Simulation summary

Compound & System & Method & Remark & Difference in gas-referenced transition-state energy between the covered and clean surfaces (covered − clean) [eV] \\
\hline
CH₃CH₂I* → C₂H₅* + I* on Cp-precovered Mo(110) (2.3 Cp/nm²) & 1.75 nm² cell & rev-vdW-DF2 & this method missed its lab check on clean surfaces' barriers; the clean surface's cell may differ in width & 0.11 \\
CH₃CH(CH₃)OH* dissociation to CH₃CH(CH₂)OH* and H* on the Rh(111) surface with 1.9 preadsorbed EtCp ligands per nm² & 1.57 nm² cell & rev-vdW-DF2 & this method missed its lab check on clean surfaces' barriers; it binds differently on the clean surface; the clean surface's cell may differ in width & 0.25 \\
HCOOH* → HCOO* + H* step on ruthenium(0001) carrying 1.9 preadsorbed 1,3-cyclohexadiene (chd) molecules per nm² & 1.59 nm² cell, chd: 1,3-cyclohexadiene & rev-vdW-DF2 & this method missed its lab check on clean surfaces' barriers; the clean surface's cell may differ in width & -0.11 \\
elementary step SiH₂I₂* → SiHI₂* + H* on the Co/Si-terminated CoSi(100) surface precovered by 1.3 iPr-amd nm⁻² & 1.56 nm² cell, iPr-amd: N,N'-diisopropylacetamidinate & rev-vdW-DF2 & this method missed its lab check on clean surfaces' barriers; the clean surface's cell may differ in width; the clean surface's value is doubtful & 0.00 \\